First-principles data

Within r²SCAN+SOC + Boltzmann transport with a constant relaxation time, Ca3Ir4Si4 in I-43m (r2SCAN structure) (remark: the same calculation in r2SCAN missed its lab check on Hall coefficients for a constant mean free path) is found to have an ordinary weak-field Hall coefficient at 295 K (negative if electron-like) of -17.3 ×10⁻¹⁰ m³/C.